Simulation summary

## a-InGaZnO₄ at a low density of 4.75 g/cm³, O atom (neighbours Zn at 1.90 Å (which has 4 O), Zn at 1.95 Å (4 O), In at 2.08 Å (5 O), Zn at 2.15 Å (3 O); 3.63 Å from the defect) at an O vacancy holding one H (charge +1; as H on metal; the missing O was bonded to 2 In and 1 Ga; nearest metals Ga at 1.9 Å, In at 2.4 Å, In at 2.9 Å, Zn at 3.3 Å and Zn at 4.0 Å)
r2SCAN ΔSCF results
remark: not checked against measurements; a learned potential made the glass; without the cell's charged background, about 0.2 eV higher per unit of positive charge
core-level O 1s binding-energy shift (relative to its element's mean in the defect-free film): -0.20 eV